the amorphous-SiO2/mostly crystalline HfO2 interface with an oxide layer of Y and Nb in a 75:25 ratio was studied in r2SCAN with HSE06's opening (remark: a learned potential made the glass), where its calculated band gap Eg of the slab equals 4.498 eV.
ZnO (0001) covered by CaPb3 was studied in r2SCAN with HSE06 band edges (remark: this method failed its lab check), where its n-type Schottky barrier equals -0.22 eV and its p-type Schottky barrier equals 2.72 eV.